Cu (#225), suspended 1.27 nm diameter [111]-oriented nanowire, 69 atoms per repeat
functional: DFT-r2SCAN
electronic density of states at the Fermi energy, N(EF): 0.418 states/(eV atom)

RuSi (#221), randomly distributed substitutional Ru on Si sites, 2.8 per 100 lattice sites, or 6% of the Si sites
functional: LDA on PBEsol geometries
electronic density of states at the Fermi energy, N(EF): 0.26 states/(eV atom)

TaN (#187), suspended 0.62 nm diameter [0001]-oriented nanowire, 8 atoms per repeat, as Ta4N4
functional: RPBE on rescaled r2SCAN geometries
remark: partly reconstructed from the ideal cut
electronic density of states at the Fermi energy, N(EF): 0.232 states/(eV atom)

RuAl (#221), isolated 0.75 nm thick (100) slab, 5 atomic layers, both faces Al-terminated, with 5.6 Cl atoms/nm² adsorbed in an ordered layer on the top face
functional: DFT-r2SCAN
DOS(EF) normalised by the number of atoms in the conductor: 0.370 states/(eV atom)